compound	space group	case	method	remark	result
tetragonal Ba2Zn7Al	P-4m2	Au atom occupying a Zn lattice site (site 4 of 5), 14.3% Au	DFT-HSE06	-	density of states within about 0.4 eV of the Fermi level 0.523 states/eV per atom
rhombohedral Pt4CuSe8	R-3m	S atom occupying a Se lattice site (3-fold site), 1 in 16	DFT-HSE06	-	density of states within about 0.4 eV of the Fermi level 0.162 states/eV per atom
rhombohedral Sr2Rh3Sn	R-3m	-	DFT (LDA)	-	density of states within about 0.4 eV of the Fermi level 0.625 states/eV per atom
Ta3Nb13	Amm2	-	DFT-HSE06	-	density of states within about 0.4 eV of the Fermi level 1.142 states/eV per atom
BaMgCuAs2	I-4m2	-	DFT-PBEsol	-	density of states within about 0.4 eV of the Fermi level 0.423 states/eV per atom
orthorhombic BaCoGa4	Pmma	-	DFT-r2SCAN	-	density of states within about 0.4 eV of the Fermi level 0.450 states/eV per atom
TiAl3-type TaPd3	-	Zn atom occupying a Pd lattice site (site 1 of 2), 1 in 27	r²SCAN+SOC	-	density of states within about 0.4 eV of the Fermi level 0.372 states/eV per atom
full-Heusler FeCo2Ge	-	As atom occupying a Co lattice site, 1 in 16	DFT-r2SCAN	-	density of states within about 0.4 eV of the Fermi level 0.419 states/eV per atom; spin polarisation near the Fermi level -29.55 %; net spin moment of the cell 47.16 μB; largest spin moment on one atom 3.158 μB
monoclinic Ni6AlTe2	Cm	neutral Te vacancy defect (8-fold site), 36-atom cell	DFT-r2SCAN	-	density of states within about 0.4 eV of the Fermi level 0.861 states/eV per atom
triclinic TiSn2PtSe8	P1	neutral Sn-on-Se antisite defect (site 3 of 8), 24-atom cell	DFT-HSE06	doubtful: the run may have ended in a false, metastable or unconverged electronic or spin state	density of states within about 0.4 eV of the Fermi level 0.205 states/eV per atom
TaNb2VN4	P3m1	-	r²SCAN+D3(BJ)-ATM	-	density of states within about 0.4 eV of the Fermi level 0.130 states/eV per atom
tetragonal Sc5CuZn4	P4/mmm	-	DFT-PBEsol	-	density of states within about 0.4 eV of the Fermi level 0.875 states/eV per atom
monoclinic Ca3Ir2Si4	C2/m	Na atom occupying a Ca lattice site (8-fold site), 1 in 9	r²SCAN+rVV10	-	density of states within about 0.4 eV of the Fermi level 0.372 states/eV per atom
tetragonal La4SbTe7	P-4m2	neutral La vacancy defect (next to 9 Te), 24-atom cell	WC	doubtful	density of states within about 0.4 eV of the Fermi level 0.388 states/eV per atom
gupeiite (triiron silicide)	-	Zr atom occupying a Fe lattice site (next to 4 Fe and 4 Si), 1 in 24	DFT-PBEsol	-	density of states within about 0.4 eV of the Fermi level 0.825 states/eV per atom; spin polarisation near the Fermi level 13.21 %; net spin moment of the cell 36.17 μB; largest spin moment on one atom 2.494 μB
MoWPt6Cu4	I4/mmm	-	DFT-PBEsol	-	density of states within about 0.4 eV of the Fermi level 0.634 states/eV per atom; energy of mixing from MoPt3Cu2 and WPt3Cu2 in the P4/mmm structure -2.119 meV/atom
triclinic Pd13Ni2	P-1	-	DFT-r2SCAN	-	density of states within about 0.4 eV of the Fermi level 1.127 states/eV per atom; spin polarisation near the Fermi level -38.50 %; largest spin moment on one atom 1.245 μB
FeAl6	Cmcm	-	WC	-	density of states within about 0.4 eV of the Fermi level 0.327 states/eV per atom
hexagonal MgZrAl	P-62m	Zn atom occupying an Al lattice site (next to 2 Al, 3 Mg and 6 Zr), 1 in 9	HSEsol	-	density of states within about 0.4 eV of the Fermi level 0.443 states/eV per atom
tetragonal WPdNi2Ge2	P4mm	-	DFT-HSE06	-	density of states within about 0.4 eV of the Fermi level 0.474 states/eV per atom
hexagonal YNi3Si2	P6_3/mmc	La atom occupying an Y lattice site, 25% La	DFT-PBEsol	-	density of states within about 0.4 eV of the Fermi level 0.595 states/eV per atom
RhCu2In	I-4m2	neutral Cu-on-Rh antisite, 32-atom cell	DFT-PBEsol	-	density of states within about 0.4 eV of the Fermi level 0.379 states/eV per atom
Ba4ZnIn2	I4/mmm	Ga substituting for Zn, 1 in 4	DFT-PBEsol	-	density of states within about 0.4 eV of the Fermi level 0.904 states/eV per atom
hexagonal ordered RhZn2Ge0.5Si0.5	P-6m2	-	r²SCAN-L	doubtful: the average over energy may be far from the value at the Fermi level itself, and can even change the other way	density of states within about 0.4 eV of the Fermi level 0.202 states/eV per atom